DFT-PBE predicts that BaHfCCl (space group R3m, No. 160) has a calculated VBM–CBM gap of 0.00 eV.
DFT-PBEsol predicts that Li₂NbBiO₆ (space group R3̄, No. 148) (+3% uniaxial strain along [0001], other dimensions held) has a reciprocal of the direction-averaged inverse hole effective mass of 1.986 m₀, a strain energy per atom of 5.795 meV/atom and a longitudinal stress in uniaxial tension (+) or compression (−) of 5.986 GPa.
DFT-PBE predicts that CdNiO₂ (space group R3̄m, No. 166) (+2.4% biaxial strain in the (0001) plane) has a net magnetic moment μ of 0.00 μB/atom.
DFT-PBE predicts that Ti₃Pt₃Ge₂Si (space group I4̄m2, No. 119) (+4.5% biaxial strain in the (001) plane) has a volume per atom of 18.3 Å³/atom.